* gaseous As(CF3)3, name: tris(trifluoromethyl)arsine: ωB97X-D3(BJ) zero point energy (ZPE) 1.185 eV